Simulation summary

At the PBEsol level, the Au impurity on the (111) surface of Ni (Fm-3m) (surface: unreconstructed (557), step type: A, terrace width: 12.0 Å, step length per Au: 7.3 Å, substitution site: step-foot Ni (top layer)) shows an Au site moment, m(Au) of 0.0 Bohr magnetons.